WC-type RuB, (11-20) slab, 7.1 Å film
functional: r2SCAN
average DOS within approximately ±0.2 eV of the Fermi level: 0.480 states/eV per atom